| Formula | Symmetry | Case | Functional | Remark | Calculated smallest direct gap [eV] | measured |
|---|---|---|---|---|---|---|
| HfGeO4 | Pmmn | - | DFT (PBEsol) | - | 1.177 | - |
| B2NP | Cmm2 | - | GW (G0W0 from PBE) | - | 2.013 | - |
| K₄HF₃ | P4/mmm | - | PBE+D3(BJ) | - | 4.369 | - |
| cubic BaZrO₃ | Pm-3m | (110) biaxial strain, ε = +1.6% | HSE06@PBE | - | 5.052 | unstrained BaZrO3 (cubic perovskite, Pm-3m): smallest direct gap 5.3 eV (Γ-Γ) |
| Al2TaNbO8 | Imm2 | on the lattice of Cr2TaNbO8 | DFT (PBE) | - | 2.281 | - |
| KLiNb2O6 | R3 | - | DFT (LDA) | - | 3.968 | - |
| Ga₂GeSiO₇ | Cm | - | HSE06@PBE | - | 4.922 | - |
| Cd₃S₂Se | C2/m | - | HSE06@PBE | doubtful: the step to a band edge, which was taken from another method's bands, may not hold here | 0.760 | - |
| CO2 | P3221 | at 4 GPa | DFT (LDA) | - | 6.365 | - |
| 4H-GeC | P6₃mc | (0001) biaxial strain, ε = +1% | DFT (r2SCAN) | - | 3.182 | - |
| Zr₃Si₅C₈ | P3m1 | [0001] axis strained uniaxially by -1% | hybrid DFT (HSE06) | - | 1.573 | - |
| CuAu-ordered GaAlN2 | P-4m2 | +3% biaxial strain in the (110) plane, other dimensions held | PBE+D3(BJ) | - | 2.175 | - |
| SnPtS₄ | P2/m | - | DFT (PBEsol) | - | 1.019 | - |
| Al₃B₅N₈ | Pmm2 | external pressure of 8 GPa | rev-vdW-DF2 | - | 2.721 | - |
| SnSiO₄ | C2 | - | hybrid DFT (HSE06) | - | 4.907 | - |
| GaMgInO₄ | R3m | - | B3LYP | - | 4.203 | - |
| HfZrO₄ | Pmmn | +2.25% [100]/[001] shear strain | DFT (PBEsol) | - | 4.187 | - |
| Mo4SSe5Te2 | P3m1 | P3m1 order with 15% unlike pairs | PBE0@PBE | - | 1.840 | - |
| Ag₂ClI | P3m1 | - | GFN1-xTB (tight binding) | - | 2.315 | - |
| Ga2ScBN4 | Cm | on the lattice of Ga2AlBN4 | DFT (LDA) | - | 2.714 | - |
| CdHgZnTe3 | Cm | - | DFT (r2SCAN) | - | 0.679 | - |
| CaMgGe | F-43m | - | DFT (PBE) | - | 1.172 | - |
| NaLi₃H₈N₄ | I-4 | - | DFT (PBEsol) | - | 2.769 | - |
| Sc2GaAlO6 | P-6m2 | +2.4% uniaxial strain along [11-20] | hybrid DFT (HSE06) | - | 5.145 | - |